Relaxed structures from a DFT study of Ge on As's site at the Ga core of the perfect 60° dislocation in GaAs (F-43m)

They can include metastable forms and reference structures, such as a clean host or a free molecule. Learned potentials proposed many of the starting structures, and made any amorphous part.

The defect in the dipole's cell (As287Ga288Ge), relaxed in r2SCAN:
576
Lattice="18.9511 -19.7375 -0.8986 22.6495 19.7375 0.508 0 0 16.0337" pbc="T T T"
As 24.839 -0.419 -0.222
As 23.021 -3.703 0.008
Ga 18.339 -2.877 -0.007
Ga 25.332 -2.86 -0.005
Ga 23.185 -6.167 0.137
As 16.099 -3.75 0.083
As 20.644 -16.859 0.211
Ga 23.024 -16.024 0.206
As 23.19 -13.557 0.236
As 25.609 -10.273 0.229
Ga 20.93 -9.45 0.221
As 20.876 -6.989 0.161
As 27.961 -6.918 0.201
Ga 16.27 -6.191 0.222
As 30.338 -3.443 0.179
Ga 16.121 -16.037 0.27
As 16.277 -13.581 0.329
Ga 25.555 -12.762 0.251
Ga 18.58 -12.74 0.267
As 18.625 -10.283 0.267
Ga 27.956 -9.433 0.269
Ga 30.305 -5.983 0.273
Ga 14.07 -9.479 0.386
As 14.012 -7.056 0.389
Ga 11.644 -3.014 0.414
As 11.137 -0.639 0.387
As 11.786 -10.287 0.514
Ga 32.861 -2.74 0.491
Ga 9.475 -6.368 0.622
As 7.162 -7.048 0.727
As 9.47 -3.986 0.747
As 40.425 -0.435 0.664
As 33.507 -0.316 0.733
Ga 35.907 0.439 0.694
As 36.463 2.866 0.84
Ga 5.17 -2.855 0.877
Ga 1.195 0.442 1.048
Ga 32.138 3.969 1.008
Ga 34.444 7.044 0.963
As 5.709 -0.438 1.073
Ga 8.134 0.334 1.069
As 8.822 2.746 1.138
As 29.901 3.11 1.148
As 32.13 6.359 1.066
As 11.316 6.004 1.25
Ga 27.563 7.075 1.242
Ga 29.814 10.281 1.167
Ga 11.358 3.455 1.266
Ga 13.653 6.925 1.326
As 13.659 9.444 1.275
As 27.522 9.496 1.26
Ga 16.003 10.272 1.349
Ga 25.331 13.59 1.341
Ga 25.453 3.745 1.41
As 18.407 6.151 1.408
As 25.312 6.192 1.358
Ga 20.715 6.98 1.404
As 20.67 9.443 1.377
Ga 22.974 10.28 1.351
As 23.028 12.739 1.381
As 16.064 12.76 1.353
Ga 18.423 13.558 1.396
As 25.503 16.042 1.421
As 14.446 -0.539 1.547
As 16.255 2.835 1.463
As 23.215 2.86 1.508
Ga 18.56 3.685 1.492
As 18.62 16.023 1.458
Ga 20.993 16.864 1.466
Ga 16.678 0.387 1.666
Ga 23.626 0.416 1.726
As 21.364 -0.438 1.751
As 28.268 -0.362 1.778
As 19.521 -3.713 2.02
Ga 21.801 -2.879 1.98
As 26.611 -3.652 2.054
Ga 14.932 -2.925 2.069
Ga 28.961 -2.761 2.115
Ga 30.263 0.896 2.06
Ga 19.536 -16.022 2.223
Ga 22.041 -12.731 2.24
As 22.096 -10.266 2.228
Ga 24.427 -9.448 2.222
As 17.422 -7.011 2.226
As 24.393 -6.973 2.158
Ga 19.702 -6.169 2.156
Ga 26.722 -6.129 2.18
As 17.201 -16.883 2.261
As 19.711 -13.563 2.264
Ga 15.18 -12.73 2.346
As 29.12 -10.317 2.292
Ga 17.485 -9.458 2.276
As 31.479 -6.891 2.307
As 15.2 -10.294 2.376
Ga 12.871 -6.262 2.41
As 12.748 -3.849 2.398
Ga 10.639 -9.52 2.541
Ga 33.854 -6.12 2.453
As 34.014 -3.635 2.502
As 10.614 -7.122 2.599
Ga 36.447 -2.863 2.568
As 36.972 -0.431 2.688
Ga 39.35 0.419 2.678
Ga 6.074 -6.206 2.755
Ga 8.46 -3.092 2.792
Ga 32.567 0.723 2.778
As 6.159 -3.775 2.857
Ga 35.459 3.787 2.861
As 35.54 6.21 2.946
As 2.271 -0.413 3.047
As 33.169 3.082 2.983
As 9.047 -0.725 3.096
Ga 4.649 0.438 3.076
As 5.204 2.865 3.107
Ga 7.653 3.624 3.137
Ga 30.995 7.115 3.092
As 30.964 9.517 3.149
Ga 28.764 3.901 3.168
As 7.761 6.114 3.161
As 28.716 6.311 3.231
Ga 10.141 6.894 3.233
As 12.669 2.708 3.309
Ga 12.491 10.32 3.259
Ga 26.394 10.306 3.28
As 26.425 12.743 3.329
Ga 13.146 0.239 3.43
As 26.6 2.909 3.424
Ga 14.991 3.637 3.423
As 14.88 6.122 3.354
As 21.884 6.158 3.415
Ga 17.209 6.966 3.398
Ga 24.163 7.008 3.365
As 17.181 9.443 3.361
As 24.112 9.458 3.35
Ga 19.51 10.263 3.38
As 19.572 12.73 3.398
Ga 21.9 13.565 3.394
Ga 24.431 16.891 3.44
As 19.768 2.857 3.523
Ga 22.046 3.7 3.495
As 22.097 16.024 3.46
As 17.898 -0.444 3.719
Ga 20.162 0.409 3.713
Ga 27.056 0.49 3.725
As 24.827 -0.431 3.778
As 23.02 -3.705 4.016
Ga 18.338 -2.878 4.002
Ga 25.331 -2.868 4.014
Ga 23.186 -6.168 4.146
As 16.099 -3.751 4.092
As 20.645 -16.859 4.22
Ga 23.025 -16.023 4.215
As 23.191 -13.556 4.244
As 25.609 -10.271 4.237
Ga 20.93 -9.45 4.229
As 20.877 -6.989 4.169
As 27.961 -6.918 4.211
Ga 16.269 -6.192 4.23
As 30.342 -3.438 4.197
Ga 16.119 -16.037 4.277
As 16.276 -13.582 4.337
Ga 25.556 -12.762 4.259
Ga 18.58 -12.74 4.274
As 18.625 -10.283 4.275
Ga 27.957 -9.435 4.277
Ga 30.306 -5.991 4.279
Ga 14.069 -9.48 4.395
As 14.012 -7.057 4.397
Ga 11.643 -3.014 4.422
As 11.137 -0.64 4.395
As 11.785 -10.289 4.522
Ga 32.876 -2.741 4.502
Ga 9.474 -6.368 4.63
As 7.161 -7.049 4.735
As 40.428 -0.435 4.674
As 33.499 -0.318 4.745
Ga 35.908 0.441 4.702
As 9.47 -3.986 4.755
As 36.458 2.866 4.848
Ga 5.17 -2.854 4.886
Ga 32.138 3.965 5.018
Ga 34.443 7.041 4.971
As 5.709 -0.438 5.082
Ga 8.134 0.334 5.077
Ga 1.197 0.442 5.057
As 8.822 2.746 5.147
As 32.13 6.356 5.074
As 29.9 3.113 5.161
Ga 29.814 10.28 5.175
Ga 11.358 3.454 5.274
As 11.316 6.004 5.258
Ga 13.654 6.923 5.335
Ga 27.563 7.073 5.253
As 13.66 9.443 5.283
As 27.522 9.495 5.269
Ga 25.331 13.59 5.35
Ga 25.455 3.736 5.425
As 18.407 6.151 5.417
As 25.314 6.184 5.364
Ga 20.714 6.98 5.414
As 20.67 9.443 5.385
Ga 16.004 10.271 5.357
Ga 22.974 10.282 5.362
As 23.028 12.74 5.39
As 16.065 12.76 5.362
Ga 18.424 13.557 5.405
As 25.504 16.043 5.43
As 16.254 2.835 5.471
As 23.215 2.858 5.516
Ga 18.559 3.685 5.502
As 18.622 16.022 5.466
Ga 20.994 16.864 5.474
As 14.444 -0.54 5.556
Ga 16.675 0.387 5.675
Ga 23.628 0.416 5.742
As 21.366 -0.439 5.757
As 28.275 -0.361 5.783
As 19.521 -3.714 6.029
Ga 21.801 -2.88 5.991
As 26.609 -3.655 6.069
Ga 14.931 -2.925 6.077
Ga 28.957 -2.771 6.13
Ga 30.266 0.903 6.078
Ga 19.534 -16.022 6.23
Ga 22.041 -12.731 6.249
As 22.095 -10.266 6.236
Ga 24.427 -9.449 6.231
As 17.422 -7.011 6.235
As 24.392 -6.974 6.167
Ga 19.702 -6.169 6.165
Ga 26.722 -6.133 6.192
As 17.199 -16.883 6.269
As 19.711 -13.563 6.272
As 29.12 -10.317 6.301
Ga 17.485 -9.459 6.284
As 31.479 -6.89 6.315
Ga 15.18 -12.73 6.355
As 15.2 -10.295 6.384
Ga 12.871 -6.263 6.419
As 12.747 -3.85 6.406
Ga 10.639 -9.522 6.549
Ga 33.855 -6.122 6.462
As 34.016 -3.637 6.514
As 10.614 -7.123 6.607
Ga 36.45 -2.863 6.577
As 36.968 -0.431 6.696
Ga 39.348 0.419 6.686
Ga 6.073 -6.206 6.763
Ga 8.46 -3.092 6.801
Ga 32.568 0.726 6.796
As 6.158 -3.775 6.865
Ga 35.459 3.787 6.872
As 33.169 3.084 6.994
As 35.539 6.21 6.955
As 9.047 -0.725 7.104
As 2.272 -0.413 7.055
Ga 4.649 0.439 7.084
As 5.205 2.866 7.116
Ga 7.653 3.624 7.145
Ga 30.995 7.113 7.102
Ga 28.764 3.9 7.188
As 7.761 6.115 7.17
As 28.716 6.309 7.241
Ga 10.141 6.893 7.242
As 30.964 9.515 7.157
As 12.669 2.707 7.317
Ga 12.491 10.319 7.266
Ga 26.394 10.305 7.289
As 26.425 12.742 7.338
Ga 13.146 0.238 7.439
As 26.6 2.908 7.438
Ga 14.991 3.636 7.432
As 14.881 6.12 7.363
As 21.884 6.157 7.422
Ga 17.209 6.965 7.407
Ga 24.164 7.003 7.373
As 17.181 9.443 7.37
As 24.113 9.455 7.357
Ga 19.51 10.263 7.389
As 19.573 12.73 7.407
Ga 21.9 13.566 7.403
Ga 24.432 16.891 7.449
As 19.769 2.857 7.531
Ga 22.048 3.699 7.507
As 22.098 16.025 7.469
As 17.897 -0.444 7.725
Ga 20.161 0.409 7.72
Ga 27.056 0.488 7.739
As 24.826 -0.432 7.788
As 23.019 -3.705 8.026
Ga 18.338 -2.878 8.01
Ga 25.33 -2.868 8.033
As 16.098 -3.751 8.1
As 20.644 -16.859 8.227
Ga 23.024 -16.023 8.223
As 25.609 -10.272 8.246
Ga 20.93 -9.45 8.238
As 20.877 -6.989 8.177
As 27.961 -6.919 8.223
Ga 16.269 -6.192 8.238
Ga 23.186 -6.169 8.156
As 30.34 -3.439 8.207
Ga 16.119 -16.038 8.285
As 16.276 -13.582 8.345
As 23.191 -13.557 8.253
Ga 25.555 -12.762 8.268
Ga 18.58 -12.74 8.283
As 18.625 -10.284 8.284
Ga 27.957 -9.436 8.286
Ga 30.305 -5.992 8.289
Ga 14.069 -9.48 8.403
As 14.012 -7.057 8.406
Ga 11.643 -3.014 8.43
As 11.136 -0.64 8.404
As 11.785 -10.29 8.531
Ga 32.876 -2.741 8.512
Ga 9.474 -6.368 8.638
As 7.162 -7.049 8.743
As 40.426 -0.435 8.682
Ga 35.906 0.44 8.712
As 9.47 -3.986 8.764
As 33.497 -0.317 8.761
Ga 5.17 -2.855 8.894
As 36.458 2.866 8.857
Ga 32.134 3.964 9.032
Ga 34.442 7.041 8.981
As 5.71 -0.439 9.09
Ga 8.134 0.334 9.086
Ga 1.196 0.442 9.065
As 32.13 6.355 9.083
As 8.822 2.745 9.155
As 29.899 3.109 9.176
Ga 29.814 10.28 9.183
Ga 11.358 3.453 9.283
As 11.316 6.003 9.267
Ga 13.654 6.922 9.342
Ga 27.563 7.072 9.264
As 13.66 9.44 9.29
As 27.522 9.494 9.277
Ga 25.461 3.734 9.447
As 18.407 6.151 9.425
As 25.314 6.183 9.372
Ga 20.715 6.979 9.422
As 20.67 9.442 9.394
Ga 16.004 10.271 9.365
Ga 22.974 10.28 9.369
As 23.028 12.738 9.398
As 16.066 12.759 9.371
Ga 18.424 13.557 9.413
Ga 25.331 13.589 9.358
As 25.504 16.042 9.438
As 16.255 2.835 9.48
As 23.217 2.857 9.525
Ga 18.56 3.684 9.51
As 18.622 16.022 9.476
Ga 20.994 16.864 9.483
As 14.446 -0.539 9.564
Ga 16.678 0.387 9.684
As 21.361 -0.439 9.762
As 28.26 -0.36 9.787
Ga 23.624 0.413 9.755
As 19.519 -3.714 10.036
Ga 21.799 -2.88 10.001
As 26.609 -3.654 10.082
Ga 14.932 -2.925 10.086
Ga 28.959 -2.764 10.143
Ga 30.255 0.891 10.089
Ga 19.534 -16.022 10.239
As 22.095 -10.266 10.245
Ga 24.426 -9.449 10.241
As 17.421 -7.011 10.243
As 24.392 -6.974 10.177
Ga 19.701 -6.169 10.173
Ga 26.721 -6.131 10.204
As 17.199 -16.884 10.277
As 19.71 -13.563 10.28
Ga 22.04 -12.732 10.257
As 29.12 -10.319 10.31
Ga 17.485 -9.459 10.292
As 31.48 -6.897 10.321
Ga 15.181 -12.73 10.363
As 15.2 -10.294 10.392
Ga 12.871 -6.262 10.427
As 12.748 -3.849 10.414
Ga 33.853 -6.122 10.469
As 34.014 -3.637 10.524
Ga 10.639 -9.521 10.557
As 10.614 -7.122 10.615
Ga 36.446 -2.863 10.585
As 36.968 -0.431 10.706
Ga 39.347 0.419 10.694
Ga 6.074 -6.207 10.772
Ga 8.46 -3.092 10.809
Ga 32.558 0.726 10.814
As 6.159 -3.776 10.874
Ga 35.458 3.786 10.881
As 33.169 3.084 11.006
As 35.54 6.21 10.964
As 9.048 -0.725 11.113
As 2.271 -0.413 11.063
Ga 4.648 0.438 11.092
As 5.204 2.865 11.124
Ga 30.994 7.114 11.11
Ga 7.653 3.623 11.153
Ga 28.765 3.893 11.212
As 7.76 6.114 11.178
As 28.717 6.305 11.25
Ga 10.14 6.893 11.25
As 30.964 9.517 11.165
As 12.669 2.708 11.326
Ga 12.491 10.316 11.272
Ga 26.394 10.305 11.297
As 26.426 12.742 11.346
Ga 13.146 0.239 11.447
As 26.604 2.886 11.444
Ga 14.991 3.637 11.441
As 14.88 6.122 11.372
As 21.885 6.156 11.431
Ga 17.209 6.965 11.415
Ga 24.165 7.004 11.381
As 17.181 9.443 11.379
As 24.113 9.455 11.365
Ga 19.51 10.263 11.397
As 19.572 12.73 11.415
Ga 21.9 13.565 11.411
As 19.77 2.857 11.54
Ga 22.05 3.697 11.515
As 22.097 16.024 11.477
Ga 24.431 16.891 11.457
As 17.901 -0.443 11.735
Ga 20.166 0.409 11.731
As 24.83 -0.425 11.783
Ga 27.085 0.464 11.808
As 23.018 -3.705 12.033
Ga 18.339 -2.877 12.019
Ga 25.328 -2.862 12.047
As 16.099 -3.749 12.108
As 20.644 -16.859 12.236
Ga 23.024 -16.024 12.231
Ga 20.929 -9.451 12.246
As 20.875 -6.99 12.185
As 27.96 -6.921 12.232
Ga 16.27 -6.19 12.247
Ga 23.183 -6.169 12.165
As 30.336 -3.459 12.22
Ga 16.118 -16.039 12.293
As 23.19 -13.558 12.261
Ga 25.555 -12.763 12.276
Ga 18.579 -12.741 12.291
As 18.624 -10.284 12.292
As 25.608 -10.274 12.255
Ga 27.955 -9.435 12.294
Ga 30.306 -5.993 12.29
As 16.276 -13.582 12.354
Ga 14.073 -9.476 12.411
As 14.013 -7.054 12.414
Ga 11.644 -3.014 12.439
As 11.137 -0.64 12.412
As 11.789 -10.283 12.539
Ga 32.859 -2.741 12.518
Ga 9.475 -6.368 12.647
As 40.426 -0.435 12.69
Ga 35.896 0.438 12.72
As 7.162 -7.049 12.752
As 9.47 -3.986 12.772
As 33.492 -0.316 12.776
Ga 5.17 -2.855 12.903
As 36.459 2.865 12.866
Ga 32.147 3.983 13.043
Ga 34.449 7.05 12.989
As 5.709 -0.438 13.099
Ga 8.134 0.334 13.094
Ga 1.195 0.442 13.073
As 32.137 6.37 13.091
As 8.822 2.746 13.164
As 29.926 3.112 13.186
Ga 29.814 10.28 13.192
Ga 11.358 3.454 13.291
As 11.316 6.004 13.275
Ga 27.564 7.073 13.27
As 13.659 9.443 13.3
As 27.522 9.495 13.286
Ga 25.463 3.735 13.439
As 18.407 6.151 13.434
As 25.315 6.184 13.379
Ga 13.653 6.924 13.352
Ga 20.715 6.98 13.43
As 20.67 9.443 13.402
Ga 16.003 10.272 13.374
Ga 22.974 10.281 13.377
As 23.028 12.739 13.406
As 16.064 12.76 13.379
Ga 18.423 13.557 13.421
Ga 25.331 13.59 13.366
As 25.504 16.042 13.446
As 16.255 2.835 13.488
As 23.22 2.855 13.532
Ga 18.56 3.685 13.518
As 18.62 16.022 13.484
Ga 20.992 16.864 13.491
As 14.446 -0.539 13.573
Ga 16.678 0.387 13.692
As 21.372 -0.436 13.774
Ge 28.301 -0.373 13.783
Ga 23.641 0.41 13.756
As 19.521 -3.712 14.045
Ga 21.801 -2.878 14.007
As 26.614 -3.668 14.082
Ga 14.932 -2.924 14.094
Ga 28.952 -2.707 14.135
Ga 30.267 0.877 14.088
Ga 19.533 -16.024 14.247
Ga 24.421 -9.455 14.248
As 24.384 -6.984 14.184
Ga 19.703 -6.167 14.181
Ga 26.708 -6.134 14.208
As 17.198 -16.884 14.285
As 19.709 -13.565 14.289
Ga 22.038 -12.735 14.266
As 22.091 -10.271 14.253
As 29.12 -10.316 14.318
Ga 17.488 -9.455 14.301
As 17.423 -7.009 14.252
As 31.476 -6.889 14.332
Ga 15.186 -12.723 14.372
As 15.204 -10.289 14.401
Ga 12.871 -6.262 14.436
As 12.748 -3.849 14.423
Ga 33.852 -6.12 14.478
As 34.011 -3.636 14.529
Ga 10.64 -9.52 14.566
As 10.614 -7.121 14.624
Ga 36.444 -2.863 14.593
As 36.968 -0.431 14.711
Ga 39.346 0.419 14.702
Ga 6.074 -6.207 14.78
Ga 8.46 -3.092 14.818
Ga 32.551 0.756 14.825
As 6.159 -3.775 14.882
Ga 35.471 3.8 14.89
As 33.19 3.101 15.013
As 35.548 6.221 14.972
As 9.048 -0.725 15.121
As 2.27 -0.413 15.072
Ga 4.648 0.438 15.101
As 5.204 2.865 15.132
Ga 30.994 7.115 15.118
Ga 7.653 3.624 15.162
Ga 28.757 3.894 15.19
As 7.76 6.114 15.186
As 30.965 9.518 15.175
As 12.669 2.708 15.334
As 28.717 6.307 15.257
Ga 10.14 6.894 15.258
Ga 12.49 10.322 15.283
Ga 26.394 10.305 15.305
Ga 14.991 3.637 15.449
As 14.88 6.122 15.38
As 21.885 6.157 15.439
Ga 17.209 6.966 15.424
Ga 24.165 7.004 15.387
As 17.181 9.443 15.387
As 24.113 9.456 15.374
Ga 19.509 10.263 15.406
As 19.572 12.73 15.423
As 26.426 12.742 15.354
Ga 21.9 13.565 15.419
Ga 13.146 0.239 15.456
As 19.77 2.857 15.548
As 26.592 2.907 15.456
Ga 22.05 3.698 15.518
As 22.097 16.024 15.486
Ga 24.431 16.891 15.465
As 17.901 -0.443 15.743
Ga 20.166 0.409 15.736
Ga 27.088 0.477 15.693
